bixbyite dysprosia, phosphorus at an interstitial site | HSE06 (remark: a lower state may be missing; the host's gap may be too narrow; this method missed its lab check; 4f levels left out) | (3+/1+) thermodynamic transition level above the valence band edge: 3.33 eV | (3+/1+) thermodynamic transition level below the conduction band edge: 2.15 eV | (1+/1-) thermodynamic transition level above the valence band edge: 3.72 eV | (1+/1-) thermodynamic transition level below the conduction band edge: 1.75 eV | (1-/3-) thermodynamic transition level above the valence band edge: 4.07 eV | (1-/3-) thermodynamic transition level below the conduction band edge: 1.40 eV
bare, unpassivated (0001) surface of the α polymorph of Al2O3, F atom (in F4Mo; bonded to Mo, and to Al of the surface) of reacted MoF6 (split into F4Mo (on Al and O) and 2 × F (on Al)), surface coverage 0.73 nm⁻² | r2SCAN ΔSCF on r2SCAN+rVV10 geometries (remark: its lab check passed, but had no case like this; other products may be lower) | fluorine 1s ionisation energy referred to the adsorbate-free surface's vacuum level after calibration against a single measured line: 691.08 eV
LaAlO3 perovskite, stress-free, space group Imma, pseudocubic axes a ≤ b ≤ c, single domain at 0 K and fixed strain | LDA | total (electronic + ionic) dielectric constant along a: 25.0 | static permittivity εb: 25.5 | static dielectric tensor component εcc: 25.5
methylated amorphous SiO2 with 2.8 Si-CH3/nm² and 1.4 OH/nm² (model of SiOCH), reaction O-[C3H9Si]* + Ru(acac)3 → O-Ru(acac)2* + [C3H9Si]acac (Ru(acac)3 = tris(acetylacetonato)ruthenium) at a full inhibitor layer of (dimethylamino)trimethylsilane (bound by SiMe3(NMe2) + H* → SiC3H9* + C2H7N; 0.7 per nm²), surface cell area 1.45 nm² | optB88-vdW//r2SCAN+rVV10 (remark: not checked against measurements; a higher saddle may lie on the way; from a constrained structure, not a true saddle; one patch of a glass that a learned potential made; the slab may have a lower form) | TS energy relative to separated reactants: 1.37 eV
amorphous In-Ga oxide (In:Ga = 1:1), Ga atom (bonded to 4 O at 1.82 to 1.96 Å), defect-free, quenched sample 1 | r2SCAN (remark: such values missed their lab check; a learned potential made the glass) | ⁷¹Ga quadrupolar coupling constant C_Q: 24.2 MHz | asymmetry parameter η of the electric field gradient tensor: 0.75
the gas-phase dissociative electron attachment e⁻ + SiCl3I → SiCl3 + I⁻ | PBE0-D3(BJ)//ωB97X-D3(BJ) (remark: not checked against measurements) | thermochemical threshold at 0 K: 0.08 eV
amorphous In-Ga-Zn oxide (In:Ga:Zn = 2:2:1), In atom (bonded to 6 O at 2.11 to 2.49 Å), defect-free, quenched sample 2 | r2SCAN (remark: such values missed their lab check, which had only other elements; a learned potential made the glass) | quadrupole coupling constant C_Q of ¹¹⁵In: -106 MHz | asymmetry parameter η of the electric field gradient tensor: 0.39
monoclinic gallium(III) oxide, carbon at an interstitial site, lowest-energy structure on the migration pathway | r2SCAN (remark: not checked against measurements) | V_rel (q = 0): 13.2 Å^3
amorphous Ga-Zn-O with Ga:Zn = 1:1, O atom (neighbours Zn at 1.95 Å (which has 4 O), Ga at 1.97 Å (4 O), Zn at 2.00 Å (4 O), Ga at 2.01 Å (4 O); 2.06 Å from the defect) at an O vacancy (charge +2; the missing O was bonded to 1 Ga and 2 Zn; nearest metals Ga at 1.8 Å, Zn at 2.1 Å, Zn at 2.2 Å, Ga at 3.2 Å and Zn at 3.5 Å) | r2SCAN (remark: not checked against measurements; a learned potential made the glass; without the cell's charged background, about 0.2 eV higher per unit of positive charge; with the core hole its sign may differ) | O 1s binding energy shift in the initial-state approximation, relative to the O mean in the pristine film: 1.45 eV | change in the atom's initial-state O 1s binding energy on introducing the defect: 1.52 eV
gas-phase reaction AlCl2(OSiH3) → AlCl2 + OSiH3 | a collision-limit estimate on r2SCAN-D4//PBE0-D3(BJ) (remark: not checked against measurements) | log10 of the upper limit to the high-pressure-limit rate constant (s⁻¹) at 200 °C: -39.6 | log10 of the upper limit to the high-pressure-limit rate constant (s⁻¹) at 300 °C: -29.5 | log10 of the upper limit to the high-pressure-limit rate constant (s⁻¹) at 400 °C: -22.4
rutile (100) TiO2/GeO2 SL, 2 and 2 cation planes in turn, stress-free, space group Pmn21, the ideal rutile cell's axes | r2SCAN+rVV10 (remark: not checked against measurements) | a: 4.507 Å | unit cell parameter b: 4.497 Å | unit cell parameter c: 2.908 Å | cell volume per formula unit: 29.47 Å^3
low-density amorphous structure of InGaZnO4 at 5.24 grams per cubic centimetre, O atom (bonded to 2 In and 1 Ga at 1.84 to 2.22 Å), defect-free, melt-quenched sample 4 | LAK on r2SCAN geometries (remark: such values missed their lab check; a learned potential made the glass) | nuclear quadrupole coupling constant C_Q of ¹⁷O: 5.42 MHz
amorphous In-Ga-Zn-O (In:Ga:Zn = 2:1:1), In atom (bonded to 6 O; 2.71 Å from the defect) at interstitial H (charge -1; as a hydroxyl; nearest metals Ga at 2.4 Å, In at 2.7 Å, In at 2.9 Å, Zn at 2.9 Å and In at 3.1 Å) | r2SCAN (remark: not checked against measurements; a learned potential made the glass; the structure isn't a minimum in HSE06; it may ionize in a larger cell; metals trap two of the electrons, and in HSE06 such forms are almost never as stable as charge +1; includes a lasting rearrangement of the glass; without the cell's charged background, about 0.2 eV higher per unit of positive charge; with the core hole its sign may differ) | In 1s binding energy shift in the initial-state approximation, relative to the In mean in the pristine film: -0.58 eV | change in the atom's initial-state In 1s binding energy on introducing the defect: 0.10 eV
gaseous Al2Me6, name: trimethylaluminium dimer | binary-encounter-Bethe (BEB) theory on Hartree-Fock orbitals with an ωB97M-V threshold (remark: not checked against measurements) | maximum total EI cross section: 23.7 Å² | electron energy at the peak of the ionisation cross section: 69 eV
Cl adsorbed on the Co/Si-terminated (100) surface of CoSi with 10.2 preadsorbed O atoms per nm², supercell area of 1.17 nm² | rev-vdW-DF2 (remark: this method missed its lab check on clean surfaces; the surface itself rearranges; the layer rearranges into a lower form than its reference; the layer has a lower arrangement that the search missed; may include a further rebuilding of the surface) | E_ads (negative if bound): -3.76 eV | ΔΔE_ads vs. clean surface (positive = weaker binding): -0.31 eV
Ge (Fd-3m) with Te on 1.85% of the Ge sites (8.1×10²⁰ cm⁻³), periodic array of neutral dopants, at the undoped r2SCAN lattice, no spin-orbit coupling, conduction band edge taken at L | HSE06 on r2SCAN geometries (remark: not checked against measurements) | shift of the valence band maximum on doping, referenced to the host atomic cores: -0.139 eV | band-unfolding weight of the VBM state: 96 % | Te-projected weight of the valence-band edge: 2.6 % | change in CBM energy due to doping, with the host atom cores as reference: -0.273 eV | fraction of spectral weight preserved at the conduction band edge: 82 % | Te-projected weight of the conduction-band edge: 8.0 %